First-principles data

YAgTe2 in P3m1 by r2SCAN+rVV10 -> vib. free energy (50 K) 17 meV per atom, vib. free energy (100 K) 9 meV per atom, vib. free energy (200 K) -22 meV per atom, vib. free energy (298 K) -65 meV per atom, vib. free energy (600 K) -240 meV per atom, vib. free energy (1000 K) -532 meV per atom